According to r²SCAN+SOC, the (100) surface of Ba6Mg2In (Fmmm) (6.1 Å film) has a work function of 2.42 eV.
According to r2SCAN, the (0 0 1) surface of B20 MnSi (4.5 Å thick film) has a work function of 4.39 eV.
According to TM, the (10-10) surface of hexagonal Mg3PtPd2Ga3 (#189) (18.0 Å thick film) has a work function of 4.08 eV.
According to PBEsol, the (11-20) surface of rhombohedral BaMgAgGa (#160) (9.4 Å thick film) has a work function of 3.26 eV.
At the r²SCAN+SOC level, the (10-10) surface of hexagonal YAlSi (#189) (18.1 Å thick film) shows a work function of 3.07 eV.
At the SG4 level, the (101) surface of WIr5Al4 (P4/mmm) (11.4 Å film) shows a work function of 4.02 eV.
At the r²SCAN+SOC level, the (1 0 0) surface of orthorhombic Hf2Ga2Al (#43) (11.6 Å thick film) shows a work function of 4.04 eV.
According to r²SCAN+SOC, the (1 1 0) surface of cubic VRu2Zn (#225) (8.4 Å thick film) has a work function of 4.77 eV.
According to PBEsol, the (100) surface of ScPd4Au3 (I4/mmm) (4.1 Å film) has a work function of 5.04 eV.
At the r2SCAN level, the (10-11) surface of rhombohedral Fe3Ge2 (#166) (12.5 Å thick film) (remark: doubtful) shows a work function of 4.65 eV.
At the HSE06 level, the (0 1 0) surface of orthorhombic Ca2YAu3 (#65) (15.2 Å thick film) shows a work function of 2.86 eV.
At the r2SCAN level, a (001)-cut slab of Mg5TiIr6 (~13 Å thick ({110} of the parent cubic lattice), outermost Mg replaced by Cd) shows a work function of 4.23 eV.
According to HSE06, a (110)-cut slab of W2IrRh (ca. 8 Å thick) has a work function of 4.76 eV.
According to HSE06, the (0 1 0) surface of monoclinic Sr2AgAl (#11) (4.7 Å thick film) has a work function of 2.64 eV.
At the mBEEF level, the (001) surface of Hf2Au8Zn (Immm) (12.7 Å film) shows a work function of 4.40 eV.
According to r2SCAN, the (010) surface of Pd2AsTe (P21/c) (9.7 Å film) has a work function of 5.00 eV.